Calculated properties

When Br2 Co1 F2 Ni1 (space group No. 6) is calculated with HISS (remark: doubtful: it includes the strain energy of another functional's geometry), the mixing enthalpy with respect to P21/m CoFBr and P21/m NiFBr is 0.512 meV atom⁻¹.